{"formula": "ZrN", "sg": "Fm-3m", "case": "in shear on (110) along [1-10], other stresses relaxed", "xc": "DFT (r2SCAN)", "remark": "past the first instability in r2SCAN", "lowest phonon frequency at 14% shear strain (small-supercell wavevectors, translational modes excluded, negative if imaginary) [THz]": -4.00, "lowest phonon frequency at 17.5% shear strain (small-supercell wavevectors, translational modes excluded, negative if imaginary) [THz]": -7.21}